Calculated properties

Formula; Space group; System; Method; Result
tetragonal YSc₄AlN₆; P4mm; under biaxial strain of +1% in the (001) plane; MACE-MPA-0 (machine-learned potential); mean atomic volume 11.9 Å3/atom
W2MoSi6; C2/m; +0.5% biaxial strain in the (001) plane; MACE-MPA-0 (machine-learned potential); "E(ε) − E(0) 1.257 meV atom⁻¹; average of the two in-plane principal stresses (tension taken as positive) 2.953 GPa"